Computed values

Compound  Space group  Case  Theory  Remark  Reduction of the lattice thermal conductivity at 300 K [%]  Added thermal resistivity at 300 K [m K/kW]
zinc-blende boron monophosphide  -  Ni interstitial, neutral defects at 1e20 cm⁻³  HSE06 (partly with r2SCAN force constants) + T-matrix and Boltzmann transport  the same calculation in r2SCAN missed its lab check  55  2.3
zincite (zinc(II) oxide)  -  As on the Zn site, charge state +1, free-carrier scattering neglected, defect concentration 1 × 10²⁰ cm⁻³, directionally averaged  HSE06 (partly with r2SCAN force constants) + T-matrix and Boltzmann transport  the same calculation in r2SCAN missed its lab check on dopants that give free carriers; the defect's scattering is probably a little low  52  20
B3 aluminium phosphide  -  Ta on the Al site, charge state 0, 2 unpaired spins, defect concentration 1e20 cm⁻³  HSE06 (partly with r2SCAN force constants) + T-matrix and Boltzmann transport  the same calculation in r2SCAN missed its lab check; leaves out scattering by the defect's spin or reorientation  63  16
wurtzite AlN  P63mc  As on Al's site, charge +2, no free-carrier scattering, 1e20 defects/cm³, averaged over directions  PBEsol (partly with r2SCAN force constants) + T-matrix and Boltzmann transport  the same calculation in r2SCAN missed its lab check on dopants that give free carriers; the defect's scattering is probably a little low  48  2.9
diamond-cubic Ge  Fd-3m  Sb on Ge's site, charge +1, no free-carrier scattering, 1e20 defects/cm³  HSE06 (partly with r2SCAN force constants) + T-matrix and Boltzmann transport  the same calculation in r2SCAN missed its lab check on dopants that give free carriers  18  3.3
4H-SiC  P63mc  Zn on Si's site, 4H polytype, hexagonal (h) Si site, charge -2, no free-carrier scattering, 1e20 defects/cm³, averaged over directions  PBEsol (partly with r2SCAN force constants) + T-matrix and Boltzmann transport  the same calculation in r2SCAN missed its lab check on dopants that give free carriers; the defect's scattering is probably a little low; from a small supercell, whose images affect the defect strongly  55  2.9
alpha-aluminium oxide  R3̄c  C on the O site, orientationally averaged, 1×10²⁰ cm⁻³ defects in the +4 charge state, C displaced on relaxation into an interstitial–vacancy-like pair, without phonon–carrier scattering  r2SCAN + T-matrix and Boltzmann transport  this method missed its lab check on dopants that give free carriers; the defect's scattering is probably a little low  35  14
cubic boron monoarsenide  -  Cu interstitial, charge state +1, free-carrier scattering neglected, defect concentration 1 × 10²⁰ cm⁻³  r2SCAN + T-matrix and Boltzmann transport  this method missed its lab check on dopants that give free carriers  89  5.5
diamond cubic Si  Fd-3m  Al on Si's site, charge -1, no free-carrier scattering, 1e20 defects/cm³  PBEsol (partly with r2SCAN force constants) + T-matrix and Boltzmann transport  the same calculation in r2SCAN missed its lab check on dopants that give free carriers  18  1.6
wurtzite gallium(III) nitride  P6₃mc  Si on the Ga site, charge state +1, free-carrier scattering neglected, defect concentration 1 × 10²⁰ cm⁻³, directionally averaged  r2SCAN + T-matrix and Boltzmann transport  this method missed its lab check on dopants that give free carriers; the defect's scattering is probably a little low  33  2.0
zinc-blende indium(III) phosphide  -  Ti on the In site, charge state +1, free-carrier scattering neglected, defect concentration 1 × 10²⁰ cm⁻³  HSE06 (partly with r2SCAN force constants) + T-matrix and Boltzmann transport  the same calculation in r2SCAN missed its lab check on dopants that give free carriers; the defect's scattering is probably a little low  58  19
zinc-blende boron nitride  -  Sn on the B site, charge state +1, free-carrier scattering neglected, defect concentration 1 × 10²⁰ cm⁻³  PBEsol (partly with r2SCAN force constants) + T-matrix and Boltzmann transport  the same calculation in r2SCAN missed its lab check on dopants that give free carriers; the defect's scattering is probably a little low; from a small supercell, whose images affect the defect strongly  64  2.0